Calculated properties

Calculations on a silver-on-tellurium substitution (6-fold site) in Te4O9 [R-3] (on 1 of 8 sublattice sites) with DFT (LDA) (remark: doubtful: it includes the strain energy of another functional's geometry) yield a substitution energy of 6.91 eV.
Calculations on the (010) surface of Zn3SeTe2 [Cc] (12.6 Å film) with DFT-PBEsol yield a calculated direct band gap of 1.548 eV.
Calculations on HgCu2GeS3Se(010) surface [Cm] (film thickness 7.8 Å) with HISS yield a VBM depth below vacuum of 6.82 eV.
Calculations on MnCaGe2O7 [C2] with DFT-HSE06 yield a calculated largest eigenvalue gap in the neighborhood of the Fermi level of 2.813 eV, a calculated E_gap (HOMO-LUMO) of 2.813 eV and a highest spin magnetic moment among all atomic sites of 2.733 μ_B.
With DFT-PBEsol, we obtain for a palladium-on-silver substitution (site 4 of 4) in CdAg4Ge2S7 [Cc] (on 1 of 8 sublattice sites) a calculated E_gap (HOMO-LUMO) of 0.000 eV.
Calculations on Mn10Ge3Si3 [P-62m] with DFT-r2SCAN yield a DOS within ~0.4 eV of EF of 0.418 states/eV per atom, a spin polarization P close to the Fermi level of -22.76 % and a highest spin magnetic moment among all atomic sites of 3.434 μ_B.
With DFT-PBEsol, we obtain for Ag2MgSiSe4 [I-42m] a heat of formation of -0.47 eV per atom.
Calculations on TaCo4 [I4/m] with DFT-PBEsol yield a V/N of 11.5 Å3/atom.
With DFT-r2SCAN, we obtain for a fluorine-on-oxygen substitution (site 4 of 8) in Ta2AlLaO8 [Cm] (with 3.12% fluorine) a lattice parameter a of 15.04 Å, a cell length b of 3.873 Å, a c of 5.658 Å, a mean shortest interatomic distance from the doping site of 1.958 Å and a change in cell volume per atom of 0.152 %.
Calculations on an ultrathin sheet of Zr2HfSTe5 [Cm] (2-layer) with HSE06+D3(BJ) yield a DOS within ~0.2 eV of EF of 0.126 states/eV per atom.
With PET-OMat-S (machine-learned potential), we obtain for Ba2VSe3S [P21] a shear sound speed (polycrystalline) of 1.666 km/s and a Debye temperature (elastic) of 176.2 K.
With DFT (LDA), we obtain for Al2PdPt2Zr3Mg(010) surface [Amm2] (film thickness 18.6 Å) (remark: doubtful: it includes the strain energy of another functional's geometry) a γ_surf of 2.27 J/m^2.